DFT results

With PBEsol ΔSCF on r2SCAN+rVV10 geometries, we obtain for a surface Ru atom (bonded to 9 Ru, and to I of the adsorbate; level with the adsorbate-free surface's top heavy atom; one of 11 alike) beside reacted SiI4 (split into Si (on Ru) and 4 × I (on Ru)) on clean Ru(0001) surface (coverage 0.99 per nm²) (remark: its lab check passed, but had no case like this; other products may be lower) a BE(Ru 3d5/2) relative to the Fermi edge with single-line experimental calibration of 279.75 eV and a Ru 3d5/2 CLS relative to the substrate component of -0.25 eV. With RPBE ΔSCF on r2SCAN+rVV10 geometries, we obtain for a surface Ru atom (bonded to 6 Al and 4 Ru, and to C of the adsorbate; 0.1 Å above the adsorbate-free surface's top heavy atom; one of 2 alike) beside intact adsorbed thiophene on pristine RuAl(110) (coverage 1.00 per nm²) (remark: its lab check passed, but had no case like this; its calibration, in a metal, may not carry over; at best metastable, as a reacted form is lower) a BE(Ru 3d5/2) relative to the Fermi edge with single-line experimental calibration of 278.85 eV.